Simulation summary

With rev-vdW-DF2, we obtain for an ordered monolayer of the aminosilane C10H16F9NSi (O-H* + R-SiMe2(NMe2) → O-SiMe2R* + HNMe2, R = 1H,1H,2H,2H-perfluorohexyl) on fully OH-capped 4H-SiC(0001) surface, one OH per topmost Si (packing density 3.05 molecules/nm², 1 per supercell) (remark: this kind of calculation missed its lab check; on the hexagonally stacked one of this polytype's two terraces) a monolayer thickness (from the uncoated surface's top atom to the molecules', not counting H) of 9.8 Å. With PBEsol on HSE06 geometries, we obtain for a pair made of Li substituting for Al and Y substituting for Al in wurtzite aluminum nitride in P6_3mc (charge -1, spin 1/2, about Cs symmetry, nucleus: Y with 5 N at 2.15 to 2.70 Å, part of the defect, 2.16 Å from the atom with the most spin) a net spin on the atom (in its Voronoi cell) of 0.019 electrons. With r²SCAN+rVV10, we obtain for polar o-Hf0.5Zr0.5O2 with 12.5% of the cations replaced by Gd and 3.12% of the O sites left vacant as compensation (biaxially strained (+2%) (111) film, single Hf14Zr14Gd4O62 SQS, coherent polarization reversal, O-crossing path through Pbcm (cation planes traversed)) (remark: not checked against measurements; the polar phase is strongly distorted) a switching barrier of 180.8 meV per formula unit, an energy of the reversed state relative to the start, with the dopants left in place of 23.1 meV per formula unit, a spontaneous polarization (half the charge switched along c) of 73.8 μC/cm² and a spontaneous polarization (normal to the film) of 41.7 μC/cm². Calculations on V_O defect in amorphous In-Y oxide, In/Y = 5/1 (averaged across sites) with DD-PBE0 (remark: a learned potential made the glass; not checked against measurements) yield a lowest single-hop barrier (charge +2, the vacancy moves) of 0.67 eV. With LDA, we obtain for La/Na co-substituted Sr4Ti3O10 (Ruddlesden-Popper phase, 1 La and 1 Na replacing Sr in 2 f.u.) (lowest-energy ordering found, stress-free, space group P1, RP reference cell with a ≤ b) (remark: the same calculation in PBEsol on the r2SCAN+rVV10 structure missed its lab check; the Ruddlesden-Popper cell can't hold tilts that may lower it) an optical permittivity along a of 5.67, an optical permittivity along b of 5.70 and an optical permittivity along c of 5.31. Calculations on polar orthorhombic (Pca21) ZrO2 with Ga on 9.38% of the cation sites and V on 9.38% of the cation sites (stress-free, one quasi-random Zr26Ga3V3O64 cell) with r²SCAN+rVV10 (remark: the polar phase is strongly distorted) yield a volume per cation site of 33.55 Å³ and a mean polar displacement of the anions from their fluorite sites of 0.179 Å. Calculations on a surface Hf atom (bonded to 4 O and 4 F; 2.4 Å below the adsorbate-free surface's top heavy atom; one of 3 alike) beside intact adsorbed Sn(NMe2)4 on fluorinated monoclinic HfO2(-111) surface (18.3 F/nm²) (adsorption density 0.76 nm⁻²) with HSE06 ΔSCF on r²SCAN+rVV10 geometries (remark: its lab check passed, but had no case like this; the surface is metastable, as it has a lower form; a bond of the surface opens; less sure for a transition metal in a compound) yield a core-level Hf 4f7/2 binding-energy shift (relative to the substrate's own line) of 0.85 eV. Calculations on CH2NH adsorbed on Al-terminated NiAl(100) with detailed balance with unit sticking on rev-vdW-DF2 (remark: this method missed its lab check on binding energies) yield a log10 of the desorption rate constant in s⁻¹ (200 °C) of -11.7, a log10 of the desorption rate constant in s⁻¹ (300 °C) of -6.5 and a log10 of the desorption rate constant in s⁻¹ (400 °C) of -3.0. With LAK on r²SCAN geometries, we obtain for an H atom (neighbours In at 1.83 Å (which has 5 O); nearest O at 2.69 and 2.75 Å) at an O vacancy holding one H (charge 0; as H on metal; the missing O was bonded to 1 In, 1 Ga and 1 Zn; nearest metals Zn at 2.3 Å, Ga at 2.4 Å, In at 2.6 Å, Ga at 2.9 Å and Zn at 3.1 Å) in amorphous indium gallium zinc oxide with an atomic ratio of In:Ga:Zn = 1:4:1 (remark: not checked against measurements; a learned potential made the glass; this form is never the stable one in HSE06) an isotropic ¹H hyperfine coupling of 13.1 MHz, a principal ¹H hyperfine value (smallest in size) of 11.6 MHz, a principal ¹H hyperfine value (middle in size) of 11.8 MHz and a principal ¹H hyperfine value (largest in size) of 15.8 MHz. Calculations on ZrO2 in the tetragonal P42/nmc structure with Al replacing 12.5% of the cations, charge-balanced by vacancies on 3.12% of the O sites (polar-phase (111) in-plane lattice, ε∥ = +2%, this phase in its lowest-energy epitaxial orientation, single quasirandom Zr28Al4O62 supercell) with r²SCAN (remark: the same calculation in r2SCAN+rVV10 missed its lab check; the polar phase is strongly distorted; the tetragonal cell is distorted, and is tetragonal only on average) yield an energy relative to the polar Pca21 film of -15.1 meV per formula unit. With r²SCAN on HSE06 geometries, we obtain for Cd at a substitutional site in α-germanium (at the measured lattice, charge -1, spin 1/2, about Cs symmetry, nucleus: Ge with 4 Ge at 2.45 Å, 3.93 Å from the atom with the most spin, mean of 2 alike) (remark: probably depends on the cell's size; sensitive to the k-mesh) a net spin on the atom (in its Voronoi cell) of 0.030 electrons. With r²SCAN, we obtain for a Zn atom (bonded to 4 O; 3.35 Å from the defect) at an O vacancy holding two H (charge +2; as one H on metal and a hydroxyl; the missing O was bonded to 2 In and 2 Zn; nearest metals Zn at 1.8 Å, In at 2.4 Å, In at 2.4 Å, Zn at 2.8 Å and Zn at 3.6 Å) in amorphous ternary oxide containing indium and zinc in a mole ratio of 1 to 5 (remark: not checked against measurements; a learned potential made the glass; without the cell's charged background, about 0.2 eV higher per unit of positive charge; with the core hole its sign may differ) an initial-state Zn 1s binding-energy shift (relative to its element's mean in the defect-free film) of 0.12 eV and an initial-state Zn 1s binding-energy shift (relative to the same atom without the defect) of 0.03 eV. Calculations on interstitial Pd in cubic La2O3 in Ia-3 with r²SCAN with HSE06 band edges (remark: a lower state may be missing; less sure for a partly filled d or f shell; r2SCAN misplaces the host's 4f levels; the host's gap may be too narrow) yield a transition level above valence band (+2/0) of 2.06 eV and a transition level below conduction band (+2/0) of 2.87 eV. Calculations on vanadium substituting for Ti in rutile titanium dioxide (total magnetization (μB): 1 for q = 0, 2 for q = -1) with HSE (remark: depends on the cell's size; such values missed their lab check) yield a relaxation energy (charge 0, from the geometry of charge -1) of 1.03 eV, a Huang Rhys factor (charge 0, from the geometry of charge -1) of 31, an effective phonon energy (charge 0, along the 0/-1 configuration coordinate) of 27 meV, a relaxation energy (charge -1, from the geometry of charge 0) of 1.20 eV, a Huang Rhys factor (charge -1, from the geometry of charge 0) of 43 and an effective phonon energy (charge -1, along the 0/-1 configuration coordinate) of 23 meV. With LAK ΔSCF on r²SCAN geometries, we obtain for an added Al atom (bonded to 6 O at 1.89 to 2.11 Å; 2.1 Å into the amorphous Al2O3 from the electrode's outer plane) at Al on N's site (2.1 Å into the amorphous Al2O3 from the electrode's outer plane) in a stack of amorphous Al2O3 capacitor with TiN(001) electrodes and 5.2 excess O atoms per nm² (remark: atoms' shifts narrowly missed their lab check; one small model of the interface; the stack has a lower, rebuilt form; includes a wider rearrangement of the stack; atoms move off their sites; the oxide's binding energies are probably too high) a core-level Al 2p binding energy (from the Fermi level, calibrated to one measured line) of 75.68 eV. With HSE06 on r²SCAN geometries, we obtain for an O atom (bonded to 1 In, 2 Ga and 1 Zn at 1.90 to 2.25 Å) in amorphous indium gallium zinc oxide with an atomic ratio of In:Ga:Zn = 5:1:3 (defect-free, melt-quenched sample 6) (remark: such values missed their lab check; a learned potential made the glass) a quadrupole coupling C_Q of ¹⁷O of 1.75 MHz.